Calculated properties

[RPBE//rev-vdW-DF2] the reaction cymene* → cyclo[C(C(CH3)2)CHCHC(CH3)CHCH]* + H* on Ru(0001), cymene: p-cymene: activation barrier from the adsorbed reactant = 0.24 eV, energy of the transition state relative to the gas-phase reactant = 0.12 eV
[RPBE//rev-vdW-DF2] *NH2NH → *NHNH + *H over Mo(111): activation barrier from the adsorbed reactant = 0.89 eV